According to r²SCAN+rVV10, tetragonal Ta2NaO4Cl3 in I4/mmm has a modulus of elasticity in shear of 33 GPa and a Young modulus of 83 GPa.

At the vdW-DF3-opt2 level, monoclinic AuBi2S3Cl in Cm shows a mean atomic volume of 29 A^3/atom.

According to r²SCAN+rVV10, LaBO2F2 in C2 has a mean atomic volume of 12 A^3/atom.

According to HSE06, monoclinic ordered Hf0.5Zr0.5S3 in Pm has a theoretical direct gap Eg^dir of 2.01 eV.

At the optB86b-vdW level, Fr2PtTe2 in Immm shows a mean atomic volume of 39 A^3/atom.

According to PBE, hexagonal MoTa2N3 in P6_3/mmc has a mass density of 12.97 g cm⁻³, a ΔE vs. competing phases of 29 meV/atom, a cohesive energy (E_coh) of 7.28 eV per atom and a DOS(EF) of 0.20 per eV per atom.

According to PBEsol+DMFT at 600 K, paramagnetic, layered CrLiO2 in R-3m (double counting: following, kelvin: 600) has a DMFT bandgap Eg in the PM phase of 2.8 eV, a largest long-time local moment (z component, paramagnetic DMFT) of 2.9 μB and a maximum DMFT instantaneous local moment √⟨m_z²⟩ of 3.03 μB.

At the r2SCAN level, tetragonal Co4Nb4Si7 in I4/mmm shows a ΔHf of -0.6 eV per atom.